{"compound": "SrZnHgAl2", "space_group": "Cmcm", "method": "PBEsol", "calculated E_gap [eV]": 0.00}
{"compound": "NbVMo", "space_group": "P3m1", "method": "rev-vdW-DF2", "density of states N(E) averaged over approximately EF ± 0.2 eV [states/eV per atom]": 1.084, "average Fermi velocity [10⁵ m/s]": 4.032}
{"compound": "Mn3Sn", "space_group": "P4mm", "observed": "Mn3Sn (P63/mmc): band gap = 0 eV (a metal, no gap)", "method": "HSE06", "remark": "doubtful", "calculated E_gap [eV]": 0.00}
{"compound": "Sn2Si3C3", "space_group": "Pm", "method": "HSE06", "ΔHf [eV per atom]": 0.42}
{"compound": "Sn3AsO4F3", "space_group": "R3", "method": "SevenNet-l3i5 (machine-learned potential)", "elastic modulus C44 [GPa]": 3.49, "Poisson's ratio from the Hill-averaged bulk and shear moduli": 0.279, "polycrystalline P-wave velocity [km/s]": 1.763, "isotropic aggregate VS [km/s]": 0.977, "Debye temperature derived from elastic moduli [K]": 119.0}
{"compound": "Ca2SnSe4", "space_group": "Pbam", "method": "SevenNet-0 (machine-learned potential)", "K0 [GPa]": 32}
{"compound": "LaLuScAu3", "space_group": "I4/mmm", "method": "HISS", "calculated E_gap [eV]": 0.00}
{"compound": "KNa4CuO2Se", "space_group": "P4/mmm", "method": "PBEsol", "K0 [GPa]": 35}